With PBEsol, we obtain for Zr2Al in I4/mcm, no. 140 (uniaxially strained by +4.5% along [100]) a softest optical mode frequency at q = 0 (negative if unstable) of 64.67 1/cm.
With evGW0@PBEsol, we obtain for NaInGeO4 in I-4, no. 82 a calculated E_gap of 4.96 eV.
With SevenNet-l3i5 (machine-learned potential), we obtain for CaPdAg4 in F-43m a polycrystalline P-wave velocity of 3.640 km s⁻¹, a speed of sound (shear waves, polycrystal) of 1.774 km s⁻¹ and a θD from elastic constants of 219.2 K.
Calculations on Ag2CaPbBr6 in R3, no. 146 with r2SCAN yield an enthalpy of formation of -1.29 eV atom⁻¹.
Calculations on Cd3Pt4Li in I4/mmm, no. 139 with HSE06 yield a V/N of 16.3 Å³/atom.
Calculations on In2AlGaS4 in C2, no. 5 with sX-LDA yield a calculated minimum vertical band gap of 1.759 eV.
Calculations on Na2LaTlI6 in R3, no. 146 with PET-OMAD-S (machine-learned potential) yield an enthalpy of formation of -1.27 eV atom⁻¹.
With PBEsol, we obtain for CmPd2 in Fd-3m, no. 227 (remark: not the ground state) an incompressibility of 137 GPa.